First-principles data

r²SCAN gives Zn$_{4}$Cd$_{2}$S$_{3}$Se$_{3}$ in No. 156 (biaxially strained by +0.5% in the (10$\bar{1}$0) plane) (remark: without LO-TO splitting) a highest-frequency Γ mode without LO–TO splitting of 322 cm⁻¹.

r²SCAN gives In$_{5}$ZnY in No. 123 a phonon resistivity ρ$_{ph}$ perpendicular to c at T = 300 K of 21.98 micro-ohm cm, a ρ$_{ph}$(300 K) along c of 22.09 micro-ohm cm, an electron-phonon coupling parameter of 0.675 and an electronic mean free path ℓ at 300 K of 6.734 nm.

PBEsol gives PtCoSi$_{4}$ in No. 123 (under 12 GPa pressure) a phonon resistivity ρ$_{ph}$ perpendicular to c at T = 300 K of 11.73 micro-ohm cm, a ρ$_{ph}$(300 K) along c of 15.50 micro-ohm cm, an electron-phonon coupling parameter of 0.325 and an electronic mean free path ℓ at 300 K of 13.46 nm.

PBEsol gives Zn$_{2}$MgO$_{3}$ in No. 156 (under 10 GPa pressure) a V/N of 11.1 A^3/atom.

GW (G0W0 from r2SCAN) predicts that B$_{2}$NP in No. 115 (biaxially strained by -3% in the (110) plane) has a calculated minimum direct band gap of 2.122 eV.

LDA gives GeSSe in I212121 (remark: doubtful: it relaxed to a cell whose proportions differ from the given one's by over 8%) a B$_{0}$ of 24 GPa.

PET-OMat-S (machine-learned potential) predicts that Cd$_{2}$AgBO$_{4}$ in No. 121 (keeping the AgZn$_{2}$BO$_{4}$ lattice) (remark: without LO-TO splitting) has a highest-frequency Γ mode without LO–TO splitting of 1011 cm⁻¹.

PBEsol gives ZnHgCdTe$_{3}$ in No. 25 (remark: without LO-TO splitting) a highest-frequency Γ mode without LO–TO splitting of 182 cm⁻¹.

r²SCAN gives AgAuRb$_{2}$Se$_{2}$ in No. 12 a V/N of 36.1 A^3/atom.

r2SCAN+SOC gives MgHf2C in R-3m a calculated band gap of 0.00 eV.

PBEsol gives Al$_{3}$Ga$_{2}$As$_{4}$P in No. 160 a min. optical phonon freq. at Γ (imag. as negative) of 48.74 cm⁻¹.

r²SCAN predicts that tetragonal GaAgS$_{2}$ has an elastic constant C$_{44}$ of 23.91 GPa, a ν$_{H}$ of 0.366, a polycrystalline longitudinal sound velocity of 4.552 km s⁻¹, a polycrystalline transverse sound velocity of 2.090 km s⁻¹ and an elastic-constant Debye temperature T$_{D}$ of 252.1 K. In experiments on GaAgS2 (I-42d), the C44 is 24.1 GPa (tetragonal, single crystal, 298 K), the Poisson's ratio is 0.37 and the Debye temperature is 255 K (T -> 0 K).

r²SCAN gives Mg2Cd3STe4 in R3m a hole effective mass (harmonic mean over directions) of 0.339 m_e.

PBEsol predicts that PbSnPd$_{6}$ in No. 225 has a B$_{0}$ of 169 GPa.

HSE06 gives LiIrS2 in R-3m a calculated band gap of 2.14 eV.

PET-OMat-S (machine-learned potential) gives TiIrPtAu in Pmmm a V/N of 15.6 A^3/atom.

HISS predicts that AgCuSrGeS$_{3}$Se in No. 1 has a V/N of 22.3 A^3/atom.

r2SCAN+D3(BJ) predicts that SnTaZrS$_{6}$ in No. 156 (under 3 GPa pressure) has an a of 3.526 angstrom, a lattice parameter c of 16.86 angstrom, a crystal density of 5.334 g/cm³, a nearest-neighbor distance averaged over all atoms of 2.514 angstrom, a shortest bond length from Ta to its first coordination sphere of 2.490 angstrom and a longest center-to-vertex distance in the Ta coordination polyhedron of 2.490 angstrom.

HLE17 predicts that Mg$_{4}$O$_{3}$F$_{2}$ in No. 12 has a hole effective mass (harmonic mean over directions) of 3.071 m_e.

PBEsol gives Ge$_{5}$Si$_{3}$ in No. 6 (biaxially strained by +3.6% in the (001) plane) a strain energy of 29.45 meV per atom and a mean biaxial stress (tension positive) of 5.680 GPa.

N12 predicts that TiHfS$_{6}$ in No. 6 (remark: doubtful: it includes the strain energy of another functional's geometry) has an excess enthalpy over a mechanical mixture of P21/m HfS$_{3}$ and P21/m TiS$_{3}$ of 10.18 meV per atom.

r²SCAN gives Pb$_{4}$GeSe$_{2}$Te$_{3}$ in No. 160 a V/N of 31.0 A^3/atom.

MACE-MPA-0 (machine-learned potential) predicts that LiFeF6 in P312 has an elastic constant C$_{44}$ of 7.90 GPa, a ν$_{H}$ of 0.366, a polycrystalline longitudinal sound velocity of 3.983 km s⁻¹, a polycrystalline transverse sound velocity of 1.832 km s⁻¹ and an elastic-constant Debye temperature T$_{D}$ of 264.4 K.

PBEsol gives Y2Sc2O in P4/mmm a min. optical phonon freq. at Γ (imag. as negative) of 128.6 cm⁻¹, a phonon resistivity ρ$_{ph}$ perpendicular to c at T = 300 K of 46.71 micro-ohm cm, a ρ$_{ph}$(300 K) along c of 40.58 micro-ohm cm, an electron-phonon coupling parameter of 0.473 and an electronic mean free path ℓ at 300 K of 3.154 nm.

HSE06 predicts that KRbAuBr3F in Pm has a B$_{0}$ of 12 GPa.

PBEsol predicts that cubic SnRuMn$_{2}$ in No. 216 (biaxially strained by -0.5% in the (111) plane) (remark: doubtful) has a magnetic moment per atom of 0.50 Bohr magnetons per atom.

PBEsol gives ZnLiRbSe$_{2}$ in No. 119 a formation energy of -1.07 eV per atom.

r²SCAN gives SnCaBaO$_{4}$ in No. 63 (remark: doubtful) a hole effective mass (harmonic mean over directions) of 1.601 m_e.

r²SCAN gives PdCaTe in No. 187 (keeping the SrPdTe lattice) a D(E) averaged from about 0.2 eV below to about 0.2 eV above E$_{F}$ of 0.204 states/eV per atom, an average electron speed at the Fermi level of 3.662 10⁵ m/s, an unscreened plasma energy averaged over polarisation directions of 1.724 eV, a free-carrier plasma energy in the ab plane of 1.860 eV, a ħω_p,c of 1.414 eV and a directionally averaged resistivity–mean free path product of 71.23 10⁻¹⁶ Ω m².

rVV10 gives SnMoS4 in Cm (remark: without LO-TO splitting) a highest-frequency Γ mode without LO–TO splitting of 358 cm⁻¹.

r²SCAN gives ZrSiN$_{2}$O in No. 9 a calculated minimum direct band gap of 3.811 eV.

r²SCAN gives GaAl$_{3}$Rh$_{6}$Fe$_{2}$ in No. 107 a crystal density of 9.146 g/cm³, a nearest-neighbor distance averaged over all atoms of 2.577 angstrom, an a of 4.218 angstrom, a lattice parameter c of 17.95 angstrom, an average distance from Al to its 8 nearest neighbors of 2.580 angstrom and an average distance from Ga to its 8 nearest neighbors of 2.583 angstrom.